We ran MN15-L on rhombohedral Hf3VTe8 (#166) (remark: doubtful) and found that its net spin moment is 0.14 μ_B/atom.
We ran r2SCAN+rVV10 on tetragonal MnGeO2 (#129) and found that its net spin moment is 1.24 μ_B/atom.
When IrCo3Ni3 (R3m) is calculated with DFT-r2SCAN, the net spin moment is 1.21 μ_B/atom.
When tetragonal Cu2MnHfS4 (#121) (-1% (010) biaxial strain) is calculated with DFT-PBEsol, the net spin moment is 0.00 μ_B/atom.
We ran DFT-HSE06 on tetragonal Ba2CuSi2O7 (#113) and found that its net spin moment is 0.08 μ_B/atom.
We ran DFT (LDA) on MnFeGe (Pmmn) and found that its net spin moment is 1.59 μ_B/atom.
We ran DFT (LDA) on tetragonal CrCu2ZnN (#123) and found that its net spin moment is 0.18 μ_B/atom.
We ran mTASK on monoclinic Na2AlFeO4 (#10) and found that its net spin moment is 0.00 μ_B/atom.
We ran DFT-r2SCAN on tetragonal Ru4CoAu4 (#139) and found that its net spin moment is 0.57 μ_B/atom.
We ran HSEsol on rhombohedral CoSnO3 (#148) and found that its net spin moment is 0.60 μ_B/atom.
When orthorhombic PtNO2F6 (#65) is calculated with rev-vdW-DF2, the net spin moment is 0.10 μ_B/atom.
We ran DFT-r2SCAN on tetragonal NbMnNi2 (#139) (parallel spin alignment) and found that its net spin moment is 0.69 μ_B/atom.
When Mn2FePdNi2 (P3m1) is calculated with SOGGA, the net spin moment is 1.81 μ_B/atom.
When cubic TiNbCo4 (#216) is calculated with optPBE-vdW, the net spin moment is 0.22 μ_B/atom.
When orthorhombic Fe3Co3PdNi5 (#25) (at p = 12 GPa) is calculated with DFT-r2SCAN, the net spin moment is 1.46 μ_B/atom.
We ran DFT-HSE06 on FeCo2Pb (Fm-3m) and found that its net spin moment is 1.57 μ_B/atom.
When ThCr2Ge2 (I4/mmm) (at 7.5 GPa) is calculated with DFT-r2SCAN, the net spin moment is 0.00 μ_B/atom.
We ran LC-ωPBE on rhombohedral MnAl2TiO6 (#146) (+1% biaxial (0001) strain at constant perpendicular cell length) (remark: not the ground state) and found that its net spin moment is 0.50 μ_B/atom.
When tetragonal PuGa (#139) is calculated with DFT-r2SCAN, the net spin moment is 2.76 μ_B/atom.
When tetragonal Fe6PtPdAg2 (#99) (using the Fe6PtPdNi2 cell parameters) is calculated with DFT-r2SCAN, the net spin moment is 1.80 μ_B/atom.
When tetragonal Ru2Ir9Co (#123) (+2.4% (001) biaxial strain) is calculated with DFT-PBEsol (remark: doubtful), the net spin moment is 0.06 μ_B/atom.
When tetragonal Cu8Co (#139) is calculated with DFT-r2SCAN, the net spin moment is 0.19 μ_B/atom.
We ran DFT-r2SCAN on monoclinic FeNiCo16 (#12) and found that its net spin moment is 1.83 μ_B/atom.
We ran vdW-DF on Ni3Zn (I4/mmm) and found that its net spin moment is 0.18 μ_B/atom.